Calculated properties

crystal	space group	theory	result	experiment
orthorhombic CuNiMnO₄	#74	r2SCAN+U	theoretical density 5.68 g/cc; formation energy ΔEcp relative to the most competing phases 50 meV/atom; DOS at the Fermi level 0.26 per eV per atom	-
LuOF	P21/c	r²SCAN	theoretical density 8.74 g/cc; formation energy ΔEcp relative to the most competing phases -21 meV/atom; cohesive energy 6.83 eV per atom	-
Hf3Cu4Ga4	Immm	r²SCAN	theoretical density 10.46 g/cc; formation energy ΔEcp relative to the most competing phases 3 meV/atom; cohesive energy 4.59 eV per atom; DOS at the Fermi level 0.29 per eV per atom	-
tetragonal BaLa₈Co₄	#87	r²SCAN	theoretical density 5.94 g/cc; formation energy ΔEcp relative to the most competing phases 86 meV/atom; cohesive energy 4.00 eV per atom; DOS at the Fermi level 0.75 per eV per atom	-
orthorhombic CaLaNi₂	#38	r²SCAN	theoretical density 5.51 g/cc; formation energy ΔEcp relative to the most competing phases 40 meV/atom; cohesive energy 4.00 eV per atom; DOS at the Fermi level 0.71 per eV per atom	-
tetragonal ScRuSn	#139	r²SCAN	theoretical density 7.20 g/cc; formation energy ΔEcp relative to the most competing phases -69 meV/atom; cohesive energy 5.19 eV per atom; DOS at the Fermi level 0.27 per eV per atom	-
tetragonal CaMnSb₂	#129	r²SCAN	theoretical density 5.38 g/cc; formation energy ΔEcp relative to the most competing phases -20 meV/atom; cohesive energy 3.30 eV per atom; DOS at the Fermi level 0.17 per eV per atom	CaMnSb2 (SrZnSb2 type, Pnma): density = 5.43 g/cm³ (single crystal, X-ray density, X-ray diffraction)
Rb3Ag3P2	R-3m	r²SCAN	theoretical density 4.63 g/cc; formation energy ΔEcp relative to the most competing phases -51 meV/atom; cohesive energy 2.60 eV per atom	-
cubic Tm₃GaC	#221	r²SCAN	theoretical density 9.15 g/cc; formation energy ΔEcp relative to the most competing phases -67 meV/atom; DOS at the Fermi level 0.07 per eV per atom	-
Sn2S	Cmcm	optB86b-vdW	theoretical density 4.96 g/cc; formation energy ΔEcp relative to the most competing phases 258 meV/atom; DOS at the Fermi level 0.31 per eV per atom	-
rhombohedral V₄C₃H	#166	r²SCAN	theoretical density 5.78 g/cc; formation energy ΔEcp relative to the most competing phases 27 meV/atom; cohesive energy 6.05 eV per atom; DOS at the Fermi level 0.33 per eV per atom	-
BaLu2Te4	Pnma	r²SCAN	theoretical density 6.85 g/cc; formation energy ΔEcp relative to the most competing phases -34 meV/atom; cohesive energy 4.58 eV per atom	-